Q: What does r²SCAN give for an In atom (bonded to 5 O and 1 H; to 6 O without the defect; 2.04 Å from the defect) at an O vacancy holding one H (charge +1; as H on metal; the missing O was bonded to 3 In; nearest metals In at 1.9 Å, In at 2.2 Å, In at 2.3 Å, Ga at 2.9 Å and Ga at 3.5 Å) in a-InGaZnO4 cooled at a rate of 3 × 10¹² K/s (remark: such values missed their lab check, which had only other elements; a learned potential made the glass)?
A: The ¹¹⁵In nuclear quadrupole coupling constant (C_Q) is 217 MHz and the η (EFG) is 0.12.